Calculations on Ag2HgGeS4 (I-42m, No. 121) with r2SCAN yield an average electronic contribution to the dielectric constant of 7.87.
Calculations on BiTa3O9 (P21/m) with r2SCAN yield an average electronic contribution to the dielectric constant of 5.51.
With r2SCAN+rVV10 and r2SCAN, we obtain for GeAs4Te7 (P-3m1) an average electronic contribution to the dielectric constant of 59.76.
With r2SCAN+rVV10 and r2SCAN, we obtain for NbIrSe4 (Cm, No. 8) an average electronic contribution to the dielectric constant of 15.48.
With r2SCAN, we obtain for YTaO4 (P21/c, No. 14) an average electronic contribution to the dielectric constant of 4.60, a mean static relative permittivity ε_s of 28.7, an average polar phonon energy of 76 meV and an average phonon energy of 45 meV.
With r2SCAN, we obtain for Ba3GeO5 (R3m, No. 160) an average electronic contribution to the dielectric constant of 3.37.
Calculations on PrVO4 (I41/amd) with r2SCAN yield an average electronic contribution to the dielectric constant of 3.90, a mean static relative permittivity ε_s of 10.4, an average polar phonon energy of 60 meV and an average phonon energy of 47 meV.
With r2SCAN+rVV10 and r2SCAN, we obtain for C2H12N6O8S2Zn (I-42d, No. 122) an average electronic contribution to the dielectric constant of 2.35.
With r2SCAN, we obtain for Bi3AlO6 (Cmc21, No. 36) an average electronic contribution to the dielectric constant of 5.56.
With r2SCAN+rVV10 and r2SCAN, we obtain for MgHg2Cd2Se5 (I-4m2, No. 119) an average electronic contribution to the dielectric constant of 7.87.
With r2SCAN, we obtain for Pb7Cl2F12 (P-6, No. 174) an average electronic contribution to the dielectric constant of 3.69.
Calculations on Ge3(PO4)F3 (R3, No. 146) with r2SCAN yield an average electronic contribution to the dielectric constant of 3.02.
Calculations on In2AsP (I-42d, No. 122) with r2SCAN+rVV10 and r2SCAN yield an average electronic contribution to the dielectric constant of 11.02.
With r2SCAN, we obtain for BaTa6O16 (Amm2) an average electronic contribution to the dielectric constant of 5.04.
Calculations on NbV3O10 (P-4m2, No. 115) with r2SCAN+rVV10 and r2SCAN yield an average electronic contribution to the dielectric constant of 5.28.
Calculations on In3Ta3O6(BO3)2 (P-62m, No. 189) with r2SCAN yield an average electronic contribution to the dielectric constant of 5.37.
Calculations on Sr2Zn2As3 (C2/m, No. 12) with r2SCAN yield an average electronic contribution to the dielectric constant of 11.14.
With r2SCAN+rVV10 and r2SCAN, we obtain for InGeSe (R-3m, No. 166) an average electronic contribution to the dielectric constant of 9.54.
Calculations on LiTaO3 (Pnma, No. 62) with r2SCAN yield an average electronic contribution to the dielectric constant of 4.56. As measured, LiTaO3 (R3c) has an electronic permittivity of 4.75 (single crystal, at 500 nm, along c, square of index near 500 nm, not long-wavelength limit).
With r2SCAN+rVV10 and r2SCAN, we obtain for wurtzite CdSe an average electronic contribution to the dielectric constant of 6.36. Experimentally, it has an electronic permittivity of 5.98 (wurtzite, directional average).
Calculations on BaZnAsF (P4/nmm, No. 129) with r2SCAN yield an average electronic contribution to the dielectric constant of 6.95.
Calculations on Ba4Bi2O (I4/mmm) with r2SCAN+rVV10 and r2SCAN yield an average electronic contribution to the dielectric constant of 8.93.
Calculations on SnGe2Se3 (P3m1, No. 156) with r2SCAN+rVV10 and r2SCAN yield an average electronic contribution to the dielectric constant of 27.51.
With r2SCAN, we obtain for Sr4Al6O12(SO4) (I-43m, No. 217) an average electronic contribution to the dielectric constant of 2.52.